DFT results

[LDA] BaCu3O4 (Cmmm), neutral Cu vacancy (site 1 of 2), 32-atom cell, from the pure elements (remark: doubtful): energy of formation = 0.9 eV
[PBEsol] In2Al5PAs6 (P1), neutral As vacancy (site 2 of 6), 28-atom cell (remark: doubtful): total spin moment per cell = 0.255 μB, maximum atom-resolved spin moment = 0.021 μB